{"formula": "clean Cu(111) vs. methylated amorphous SiO2 as a proxy for SiOCH, with Si-CH3 and OH densities of 2.8 and 1.4 nm⁻²", "case": "initial uptake of trihydrido(trimethylamine)aluminium with no inhibitor, at 10 Pa precursor", "xc": "transition-state theory on optB88-vdW//r2SCAN+rVV10 (no better than guessing on published processes)", "remark": "r2SCAN+rVV10 missed its lab check on sticking probabilities; first steps on ideal surfaces, not a film's selectivity; one patch of a glass that a learned potential made; the slab may have a lower form; this approach missed its lab check on selectivity; uptake on Cu(111) may be too high", "lg of the substrate-to-substrate uptake rate ratio, Cu(111) divided by SiOCH, T = 150 °C": 0.5, "lg of the substrate-to-substrate uptake rate ratio, Cu(111) divided by SiOCH, T = 250 °C": 1.2, "lg of the substrate-to-substrate uptake rate ratio, Cu(111) divided by SiOCH, T = 350 °C": 1.8}